DFT results

LDA run on CdHg₂Se₃ (space group Cc, no. 9), Sb atom occupying a Cd lattice site (Sb_{Cd}), 16.7% Sb-doped finished: calculated energy of the lowest unoccupied state relative to the highest occupied state = 0.000 eV
LDA run on BaCu₆SeTe₆ (space group P2, no. 3), Bi atom occupying a Te lattice site (Bi_{Te}) (site 2 of 4), 8.33% Bi-doped finished: calculated energy of the lowest unoccupied state relative to the highest occupied state = 0.000 eV
HISS run on CuZrBr6 (space group C2) finished: calculated energy of the lowest unoccupied state relative to the highest occupied state = 2.378 eV, maximum local spin moment = 0.598 μB
HSE06+D3(BJ) run on 2H-WSe₂ (space group P6₃/mmc, no. 194), Rh atom occupying a W lattice site (Rh_{W}), 1-in-8 replacement finished: calculated energy of the lowest unoccupied state relative to the highest occupied state = 0.000 eV
PBEsol run on Zr₂TiPd₂Ni₂As₄ (space group P1, no. 1) finished: calculated energy of the lowest unoccupied state relative to the highest occupied state = 0.000 eV
HSE06 run on Cr3GaHfSe8 (space group R3m), neutral Cr vacancy, 26-atom cell finished: calculated energy of the lowest unoccupied state relative to the highest occupied state = 0.000 eV, total magnetization of the cell = 12 μB, maximum local spin moment = 3.176 μB
DD-RSH-CAM run on double perovskite Ca₂FeSbO₆, neutral Fe vacancy (V_{Fe}), 40-atom simulation cell (remark: not the ground state) finished: calculated energy of the lowest unoccupied state relative to the highest occupied state = 1.364 eV, total magnetization of the cell = 12 μB, maximum local spin moment = 4.401 μB
rev-vdW-DF2 run on ZrPtS₃Te (space group P3m1, no. 156), As atom occupying a S lattice site (As_{S}) (site 3 of 3), 16.7% As-doped finished: calculated energy of the lowest unoccupied state relative to the highest occupied state = 0.000 eV
r²SCAN run on Pb₂CdS₂Se (space group I4/mmm, no. 139), P atom occupying a S lattice site (P_{S}), 10% P-doped finished: calculated energy of the lowest unoccupied state relative to the highest occupied state = 0.000 eV
vdW-DF-cx run on ZnSnAsSb (space group Cc, no. 9), In atom occupying a Sn lattice site (In_{Sn}), 1-in-8 replacement finished: calculated energy of the lowest unoccupied state relative to the highest occupied state = 0.000 eV
r2SCAN+rVV10 run on cinnabar (HgS) (space group P3221), Hf substituting for Hg, 1 in 12 finished: calculated energy of the lowest unoccupied state relative to the highest occupied state = 0.000 eV
CAM-B3LYP run on H₃OBr (space group R3m, no. 160), N atom occupying an O lattice site (N_{O}), 1-in-9 replacement finished: calculated energy of the lowest unoccupied state relative to the highest occupied state = 4.393 eV, total magnetization of the cell = 1 μB
r2SCAN+D3(BJ)-ATM run on In₇P₂Sb₅ (space group P1, no. 1), neutral P vacancy (V_{P}) (site 1 of 2), 28-atom simulation cell finished: calculated energy of the lowest unoccupied state relative to the highest occupied state = 0.000 eV
AM05 run on MgVO₃ (space group Cmcm, no. 63), Mo atom occupying a Mg lattice site (Mo_{Mg}), 16.7% Mo-doped finished: calculated energy of the lowest unoccupied state relative to the highest occupied state = 0.272 eV
r2SCANh run on Mn2CoAl (space group F-43m), Cu substituting for Co, 25% Cu finished: calculated energy of the lowest unoccupied state relative to the highest occupied state = 0.000 eV, total magnetization of the cell = 34 μB, maximum local spin moment = 3.911 μB
HSE06 run on LiFeO₃ (space group R3̄, no. 148), neutral Li antisite on the Fe site (Li_{Fe}), 40-atom simulation cell finished: calculated energy of the lowest unoccupied state relative to the highest occupied state = 0.790 eV, total magnetization of the cell = 3 μB, maximum local spin moment = 2.769 μB